ordered Zr0.25Ti0.75N (Pm-3m)
functional: DFT-r2SCAN
average DOS within approximately ±0.4 eV of the Fermi level: 0.422 states/eV per atom

Mo3Al5 (Pmmm), Nb substituting for Mo (next to 8 Al and 4 Mo), 16.7% Nb
functional: DFT-PBE
average DOS within approximately ±0.4 eV of the Fermi level: 0.619 states/eV per atom